First-principles data

When tetragonal HfZrTi2N4 in P4mm, tetragonal is calculated with LDA (remark: doubtful: it includes the strain energy of another functional's geometry), the enthalpy of formation is -2.12 eV atom⁻¹.

When monoclinic Ca3PbAg4Bi4 in Cm, monoclinic is calculated with HSE06 (remark: doubtful: it includes the strain energy of another functional's geometry), the enthalpy of formation is -0.46 eV atom⁻¹.

We ran N12 on orthorhombic IrRuPtNiSi4 in Ima2, orthorhombic and found that its enthalpy of formation is -0.74 eV atom⁻¹.

When Ti2N2O in Cmc21 is calculated with r2SCAN, the enthalpy of formation is -2.04 eV atom⁻¹.

When orthorhombic Ba3SnO in Imma, orthorhombic is calculated with SOGGA (remark: doubtful: it includes the strain energy of another functional's geometry), the enthalpy of formation is -1.49 eV atom⁻¹.

We ran PBEsol+D3(BJ) on In2Ga2Se3Te in Pm (remark: doubtful: it includes the strain energy of another functional's geometry) and found that its enthalpy of formation is -0.36 eV atom⁻¹.

When orthorhombic SnPtS2Te2 in Imm2, orthorhombic is calculated with HSE06 (remark: doubtful: it includes the strain energy of another functional's geometry), the enthalpy of formation is -0.31 eV atom⁻¹.

We ran mBEEF on tetragonal RbK2NbO4 in I-42m, tetragonal (remark: doubtful: it includes the strain energy of another functional's geometry) and found that its enthalpy of formation is -2.46 eV atom⁻¹.

We ran rev-vdW-DF2 on monoclinic TaMoReS6 in Cm, monoclinic and found that its enthalpy of formation is -1.01 eV atom⁻¹.

When tetragonal Na5HCl4 in I4/mmm, tetragonal is calculated with PBEsol+D3(BJ) (remark: doubtful: it includes the strain energy of another functional's geometry), the enthalpy of formation is -1.58 eV atom⁻¹.

We ran HSE06 on tetragonal VGeO4 in I41md, tetragonal and found that its enthalpy of formation is -2.15 eV atom⁻¹.

When orthorhombic MnPt4Co2Ni2 in Immm, orthorhombic is calculated with HSE06 (remark: doubtful: it includes the strain energy of another functional's geometry), the enthalpy of formation is -0.37 eV atom⁻¹.

When rhombohedral V3AgS6 in R-3, rhombohedral is calculated with PBEsol, the enthalpy of formation is -0.84 eV atom⁻¹.

When trigonal In5GaSe3S3 in P3m1, trigonal is calculated with TM (remark: doubtful: it includes the strain energy of another functional's geometry), the enthalpy of formation is -0.52 eV atom⁻¹.

When cubic LiMgPdSn in F-43m, cubic is calculated with LDA (remark: doubtful: it includes the strain energy of another functional's geometry), the enthalpy of formation is -0.64 eV atom⁻¹.

We ran r²SCAN+D3(BJ) on monoclinic Bi4SeS3Cl4 in Pm, monoclinic and found that its enthalpy of formation is -0.82 eV atom⁻¹.